Simulation summary

marcasite-type nickel diantimonide was studied in PBEsol, where its density of states N(E) averaged over approximately E_F ± 0.2 eV equals 0.410 states/eV per atom.
In4Ga4SSe7 [P3m1] (at 8 GPa) was studied in HSE06@PBE, where its calculated E_g^dir equals 1.601 eV.
Within PET-OMat-S (machine-learned potential), LiAgIn2Te4 [I-4] is found to have a lowest Γ-point phonon frequency excluding acoustic modes (imaginary reported as negative) of 31.80 cm⁻¹.
Na4MgAu [I422] (under biaxial strain of +1.5% in the (110) plane) was studied in PBE, where its density of states N(E) averaged over approximately E_F ± 0.2 eV equals 0.398 states/eV per atom, its energy relative to the unstrained structure equals 1.462 meV/atom and its mean in-plane normal stress in the tension-positive convention equals 0.559 GPa.
Within BLYP, ScGaN2 [P3m1] (+2% biaxial strain in the (11-20) plane) is found to have an energy relative to the unstrained structure of 8.036 meV/atom and a mean in-plane normal stress in the tension-positive convention of 4.674 GPa.
Within PBE, ReCoP [Pnma] (+2.25% shear deformation between [010] and [100]) is found to have a ⟨d_NN⟩ of 2.222 Å, a shortest center-to-vertex distance in the P coordination polyhedron of 2.165 Å and a longest P bond length in the first coordination shell of 2.690 Å.
Within LDA, ScSbSe3 [R3m] (at 8 GPa) is found to have an average volume per atom of 20.9 Å³ per atom.
Within PBE, HgMgSe2 [P3m1] (P3m1 order with 12% unlike pairs) (remark: doubtful: it includes the strain energy of another functional's geometry) is found to have an E − E(P63mc ordering) of -10.34 meV/atom.
Within PBEsol, HfZrSi2O8 [Pmm2] is found to have a crystal density of 6.597 g/cm³, a ⟨d_NN⟩ of 1.856 Å, a unit-cell edge length a of 3.798 Å, a b of 4.809 Å, a c lattice constant of 6.254 Å and a mean bond length between the Si site and its 8 nearest neighbours of 2.032 Å.
Within PBEsol, BaMnSb2 [I4/mmm] (-0.75% [110] uniaxial strain) is found to have a net magnetization of 0.00 μB/atom.
Within PBEsol, silicon carbide (SiC) [P3m1] (remark: doubtful: it includes the strain energy of another functional's geometry) is found to have a formation energy per atom of -0.03 eV atom⁻¹. When SiC (cubic, beta, F-43m) is measured, the formation enthalpy is -65.3 kJ/mol (298.15 K).
Cr2Tl [I4/mmm] (under biaxial strain of +3% in the (001) plane) was studied in PBE, where its average volume per atom equals 15.6 Å³ per atom.